formula & symmetry & theory & dNN(Pa–S) [Å] & dNN(Np–S) [Å] & dNN(Na–S) [Å] \\
\hline
Na3PaNp2S6 & C2/m, monoclinic & r²SCAN & 2.77 & 2.83 & 2.90 \\